Mg2Ir2LiZn3 (space group C222) by TM => near-Fermi-level density of states (DOS, window half-width ≈ 0.4 eV) 0.354 states/eV per atom